Compound; Space group; Case; Method; Remark; Result
wurtzite AlN with Li on 8.33% of the cation sites and Si on 16.7% of the cation sites; -; stress-free, one quasi-random Al36Si8Li4N48 cell, single domain; LDA; not checked against measurements; "piezoelectric tensor component e33 1.53 C m⁻²; piezoelectric tensor component e31 -0.58 C m⁻²; piezoelectric tensor component e15 -0.34 C m⁻²; e31,f -1.02 C m⁻²"
CH3C(CH)CHC(C)CH2* dissociation to CH3C(C)CHC(C)CH2* + H* at the (10-15) surface of ruthenium; -; -; harmonic transition-state theory on RPBE//rev-vdW-DF2; -; "lg(k_fwd/s⁻¹) at 200 °C 7.5; lg(k_fwd/s⁻¹) at 300 °C 8.5; lg(k_fwd/s⁻¹) at 400 °C 9.2; lg(k_rev/s⁻¹) at 300 °C, site-normalised, unit coverages 1.4"
the reaction MoO2I2* + B* → MoO2I* + BI* on Mo(321); -; -; r2SCAN+rVV10//rev-vdW-DF2; "the same calculation in rev-vdW-DF2 missed its lab check; only an estimate, as no saddle converged; the top lies below the separated reactants or products"; activation barrier from reactants adsorbed at infinite separation 0.53 eV
hydroxylated m-ZrO2(-111) slab carrying 4.5 bridging OH per nm²; -; "reaction O-[C4H12NSi]* + MoO2Cl2 → O-MoOCl2(O[C4H12NSi])* at a full inhibitor layer of bis(dimethylamino)dimethylsilane (bound by SiMe2(NMe2)2 + H* → SiC4H12N* + C2H7N; 2.3 per nm²), 1.33 nm² cell"; HSE06-D3(BJ)//r2SCAN+rVV10; "not checked against measurements; the reference layer relaxed to a lower form"; ΔE, separated reactants → adsorbed products 0.08 eV
previously bare (111) facet of bixbyite-phase In2O3 on which O atoms at an areal density of 5.1 nm⁻² have each been replaced with 2 F; -; reaction O(surface) + 2 HF(g) → 2 F(surface) + H2O(g), 1.78 nm² cell; RPBE//r2SCAN+rVV10; "not checked against measurements; a rebuilt layer, which a real surface needn't reach"; "mean ΔE_rxn from zero up to this coverage -1.10 eV; average reaction energy from 3.4 per nm² to this coverage -0.77 eV"
Be12Nb; I4/mmm, no. 139; r2SCAN structure; r2SCAN; -; "(ρ₀λ)_a, constant mean free path 20.4 ×10⁻¹⁶ Ω m²; (ρ₀λ)_c, constant mean free path 11.1 ×10⁻¹⁶ Ω m²; ρλ product (constant mean free path, from the direction-averaged conductivity) 15.9 ×10⁻¹⁶ Ω m²"
the gas-phase ion-pair formation e⁻ + GeCl2(CO) → GeCl(CO)⁺ + Cl⁻ + e⁻; -; -; PBE0-D3(BJ)//ωB97X-D3(BJ); not checked against measurements; E_th (thermochemical, 0 K) 7.53 eV
a-SiO2 slab with 4.1 surface OH per nm²; -; trichloro(cyclopentadienyl)hafnium adsorbed, 1.45 nm² cell; transition-state theory on ωB97M-V//r2SCAN+rVV10; "not checked against measurements; one patch of a glass that a learned potential made; the slab has a lower form"; "activation energy for molecular desorption from the Arrhenius equation at 250 °C 1.17 eV; log10 of the molecular desorption rate constant in s⁻¹ at 150 °C 5.1; log10 of the molecular desorption rate constant in s⁻¹ at 250 °C 7.8; log10 of the molecular desorption rate constant in s⁻¹ at 350 °C 9.6; log10 of the molecular desorption rate constant in s⁻¹ at 450 °C 10.8"
aqueous [PtCl3(OH)]²⁻; -; square planar, singlet; ωB97M-V/SMD//B3LYP-D4 with no outer waters; -; "Pt charge in Knizia's intrinsic atomic orbital scheme 0.60 e; IAO charge per coordinated Cl (avg.) -0.65 e; OH ligand charge (IAO) -0.66 e; most positive H atomic charge (IAO) 0.360 e"
the second transition state in the aqueous cleavage of the Si-O bond of Si(OSiH3)2F-OSiH3 (a cluster model of SiO2) by H3PO4 with H3O⁺; -; "3 further explicit waters, etchant at 1 mol/L, its parts already together, associative path; at this point: H transfer"; B3LYP-D4/C-PCM; -; "Si–O distance to the leaving group 1.850 Å; magnitude of the unstable-mode frequency 210 cm-1"
amorphous InGaZnO4; -; O atom (neighbours Ga at 1.84 Å (which has 4 O), Ga at 2.09 Å (5 O), Zn at 2.25 Å (5 O), In at 2.25 Å (6 O)), defect-free, quenched sample 1, 1 eV broadening, energy scale calibrated to ZnO's measured peak; r2SCAN with half a core hole; "not checked against measurements; a learned potential made the glass"; "σ_peak (O K-edge absorption, 1st of 2 peaks) 1.02 Mb; O K-edge XAS peak cross-section (peak 2 of 2) 1.17 Mb"
wurtzite Al0.67Sc0.33N with Y on 8.33% of the cation sites; -; (0001) film at -1% biaxial strain, one quasi-random Al28Sc16Y4N48 cell, uniform polarization reversal through the layered hexagonal structure; LDA; "the same calculation in r2SCAN+rVV10 missed its lab check; real films switch at far lower fields"; "intrinsic coercive field from the maximum slope of the switching path, forward 22.6 MV/cm; intrinsic coercive field from the maximum slope of the switching path, backward 22.8 MV/cm"
electron-impact fragmentation of WO2S gas into the cation WOS⁺ and the atomic anion O⁻; -; -; r2SCAN-D4//ωB97X-D3(BJ); not checked against measurements; E_th (thermochemical, 0 K) 13.39 eV
YAG (yttrium aluminium garnet); -; Si on the O site (SiO), with the pure elements as reservoirs; r2SCAN with HSE06 band edges; "an unsure finite-size correction; not checked against measurements"; "energy of defect formation with the Fermi level at the gap centre 7.77 eV; stable charge state q at midgap E_F 4 e"
oxygen vacancy near the a-Al2O3/a-SiO2 interface; -; 4.5 Å into the amorphous SiO2 from interface 2, at a site bonded to 2 Si, Fermi level at the VBM of amorphous Al2O3, against O2 molecules; HSE06; "one site in one model; not checked against measurements"; "formation energy (q = +1) 2.65 eV; formation energy (q = 0) 5.58 eV"
antipolar o-HfO2 (100) film (Pbca, freestanding, 6 cation layers thick); -; indexed on a 10.0 × 5.2 × 5.0 Å cell, in-plane lattice relaxed, with areas as cut, bare; r2SCAN+rVV10; this method missed its lab check; "(d_1,2 − d_bulk)/d_bulk for cation planes numbered from the surface (mean over both sides of the slab) -2.5 %; (d_2,3 − d_bulk)/d_bulk for cation planes numbered from the surface (mean over both sides of the slab) 0.0 %; (d_3,4 − d_bulk)/d_bulk for cation planes numbered from the surface (mean over both sides of the slab) -0.4 %"